Computed values

Formula & Symmetry & Functional & Remark & Result \\
\hline
CuKS$_2$Zn & I$\bar{4}$m2, no. 119 & r2SCAN+rVV10 with independent particles and HSE06's gap, where absorption reaches 1 per μm & by direct transitions alone, 0.09 eV above the indirect gap & absorption onset (α = 1 μm⁻¹) 2.66 eV \\
CdGe$_2$O$_6$Zn & P2$_1$/c, no. 14 & r2SCAN & - & V/N 12.1 A^3/atom \\